DFT results

The band of the torsion of CH3 bonded to Si (mixed with the skeletal bend at OH bonded to two Al; 3 modes per cell) at the reacting site before the step O-SiMe3* + ZnEt2 → O-ZnEt* + SiMe3Et (earlier: SiMe3(NMe2) binds at O-H and loses NMe2 as HNMe2) on hydroxyl-terminated α-Al2O3(0001) (15.3 μ-OH/nm²) (1.4 nm² cell) was studied in PBEsol (remark: such values missed their lab check in r2SCAN+rVV10; less sure, as it couples to atoms that were held), where its harmonic wavenumber (intensity-weighted mean) equals 318 cm-1.

The band of the bend of OH bonded to Ga and In (the highest in wavenumber of 4 such; one mode per cell) at the reacting site before the step O-H* + O-AlCl2* → (O)2AlCl* + HCl (earlier: AlCl3 monomer binds at O-H and loses Cl as HCl) on a-InGaZnO4 (6.9 OH/nm²) (1.2 nm² cell) was studied in rev-vdW-DF2 (remark: such values missed their lab check in r2SCAN+rVV10; one small patch, and a learned potential made the glass; other bonds also changed, which the equation doesn't show), where its harmonic wavenumber equals 1073 cm-1.